Computed values

Q: What does rSCAN give for an isolated sheet of Nb3Se4 (lattice fixed to that of Bi3Se4)?
A: The D(E) averaged from about 0.2 eV below to about 0.2 eV above EF is 0.918 states/eV per atom.

Task: estimate the GGA-PBE result for monoclinic NbTaN in Cm ((001)-plane biaxial strain: +4.5%, cell clamped out of plane).
Answer: D(E) averaged from about 0.2 eV below to about 0.2 eV above EF 0.399 states/eV per atom

Task: estimate the WC result for HfTiNbN3 in P3m1.
Answer: D(E) averaged from about 0.2 eV below to about 0.2 eV above EF 0.374 states/eV per atom

Task: estimate the vdW-DF-cx result for Ag in Im-3m (remark: doubtful).
Answer: D(E) averaged from about 0.2 eV below to about 0.2 eV above EF 0.277 states/eV per atom

Task: estimate the GGA-PBE result for RuNbN2 in P4/mmm (at 3 GPa).
Answer: D(E) averaged from about 0.2 eV below to about 0.2 eV above EF 0.524 states/eV per atom and mean Fermi velocity ⟨vF⟩ 4.042 10⁵ m/s

Task: estimate the revPBE+D3(BJ) result for B2 MgAu in Pm-3m (-3% biaxial strain in the (111) plane).
Answer: D(E) averaged from about 0.2 eV below to about 0.2 eV above EF 0.272 states/eV per atom, mean Fermi velocity ⟨vF⟩ 13.53 10⁵ m/s, elastic strain energy 21.91 meV per atom and average in-plane normal stress (+ tensile, − compressive) -7.225 GPa

Task: estimate the rSCAN result for rhombohedral PbZnAg4Li2 in R-3m (ε_biax = -2.4% in the (0001) plane).
Answer: D(E) averaged from about 0.2 eV below to about 0.2 eV above EF 0.272 states/eV per atom

Task: estimate the GGA-PBEsol result for hexagonal Fe3Mn3Ge2 in P-6m2 (-4.5% axial strain in the [0001] direction).
Answer: D(E) averaged from about 0.2 eV below to about 0.2 eV above EF 0.811 states/eV per atom, electron spin polarization in an energy window around EF 11.92 %, highest spin magnetic moment among all atomic sites 1.693 μB, elastic strain energy 26.20 meV per atom and axial stress under uniaxial loading (tensile positive) -16.35 GPa

Q: What does vdW-DF-cx give for orthorhombic ZrHf4C2N3 in Imm2 (ε_biax = -1% in the (001) plane)?
A: The D(E) averaged from about 0.2 eV below to about 0.2 eV above EF is 0.268 states/eV per atom.

Q: What does GGA-PBE give for orthorhombic NbCrO4 in Cmmm ([010] axis strained by +2.25%, remaining dimensions unchanged)?
A: The D(E) averaged from about 0.2 eV below to about 0.2 eV above EF is 0.157 states/eV per atom, the electron spin polarization in an energy window around EF is 95.46 %, the highest spin magnetic moment among all atomic sites is 2.342 μB, the elastic strain energy is 5.879 meV per atom and the axial stress under uniaxial loading (tensile positive) is 7.269 GPa.

Q: What does GGA-PBEsol give for orthorhombic NiPtGeSi in Pmn2_1?
A: The D(E) averaged from about 0.2 eV below to about 0.2 eV above EF is 0.266 states/eV per atom.

Task: estimate the LDA result for cubic WCuBa2O6 in Fm-3m (strained +2.4% in shear between [110] and [001]).
Answer: D(E) averaged from about 0.2 eV below to about 0.2 eV above EF 0.393 states/eV per atom and highest spin magnetic moment among all atomic sites 0.000 μB

Task: estimate the optB88-vdW result for 1T-TiTe2.
Answer: D(E) averaged from about 0.2 eV below to about 0.2 eV above EF 0.448 states/eV per atom and mean Fermi velocity ⟨vF⟩ 3.698 10⁵ m/s

Task: estimate the rev-vdW-DF2 result for tetragonal Ru2NbTa in P4/mmm (ε_biax = +1.6% in the (001) plane).
Answer: D(E) averaged from about 0.2 eV below to about 0.2 eV above EF 0.914 states/eV per atom and mean Fermi velocity ⟨vF⟩ 3.643 10⁵ m/s

Task: estimate the RPBE+D3 result for hexagonal SnAgNa2 in P6_3/mmc.
Answer: D(E) averaged from about 0.2 eV below to about 0.2 eV above EF 0.557 states/eV per atom

Q: What does GGA-PBEsol give for tetragonal BiMn2SrO6 in I4mm ((101)-layered antiferromagnetic order)?
A: The D(E) averaged from about 0.2 eV below to about 0.2 eV above EF is 0.244 states/eV per atom, the electron spin polarization in an energy window around EF is 73.02 %, the highest spin magnetic moment among all atomic sites is 3.283 μB and the total energy relative to the ferromagnetically initialized calculation is 157.0 meV per Mn atom.

Task: estimate the PW91 result for cubic TiPbS3 in Pm-3m (under 1.5 GPa).
Answer: D(E) averaged from about 0.2 eV below to about 0.2 eV above EF 0.303 states/eV per atom

Task: estimate the PBE+D3(BJ) result for TaNbS3Se in P3m1 (+1.6% biaxial strain in the (0001) plane, other dimensions held).
Answer: D(E) averaged from about 0.2 eV below to about 0.2 eV above EF 0.859 states/eV per atom, elastic strain energy 6.723 meV per atom and average in-plane normal stress (+ tensile, − compressive) 3.620 GPa

Q: What does r²SCAN+rVV10 give for monoclinic Ti3VSi4 in Pm (lattice fixed to that of HfTi3Si4)?
A: The D(E) averaged from about 0.2 eV below to about 0.2 eV above EF is 0.547 states/eV per atom.

Q: What does GGA-PBEsol give for trigonal Cu3NiPt2 in P-3m1 (ε_biax = +1% in the (0001) plane)?
A: The D(E) averaged from about 0.2 eV below to about 0.2 eV above EF is 0.871 states/eV per atom, the electron spin polarization in an energy window around EF is -51.62 % and the highest spin magnetic moment among all atomic sites is 0.737 μB.

Q: What does revTPSS give for Sc3AuN in Pm-3m?
A: The D(E) averaged from about 0.2 eV below to about 0.2 eV above EF is 1.290 states/eV per atom.

Q: What does GGA-PBEsol give for tetragonal LiCs2AsI6 in P4/mmm (ε_biax = +1% in the (001) plane)?
A: The D(E) averaged from about 0.2 eV below to about 0.2 eV above EF is 0.368 states/eV per atom, the elastic strain energy is 0.933 meV per atom and the average in-plane normal stress (+ tensile, − compressive) is 0.407 GPa.

Q: What does r²SCAN give for SiAl7 in P4/mmm?
A: The D(E) averaged from about 0.2 eV below to about 0.2 eV above EF is 0.379 states/eV per atom.

Q: What does WC give for tetragonal Ru2LaP2 in I4/mmm (ε_biax = +1.2% in the (110) plane)?
A: The D(E) averaged from about 0.2 eV below to about 0.2 eV above EF is 0.502 states/eV per atom, the elastic strain energy is 4.201 meV per atom and the average in-plane normal stress (+ tensile, − compressive) is 3.083 GPa.